According to HISS, a missing Si atom near the SiO₂/4H-SiC(11-20) interface (on the 4H-SiC side, 2.3 Å from interface 1, site with 4 C nearest neighbors) (remark: one site in one model; the defect moves or rebonds away from this site; a broken-symmetry spin state; the same calculation in HSE06 missed its lab check) has a defect effective U parameter centered on charge state -1 of 0.14 eV.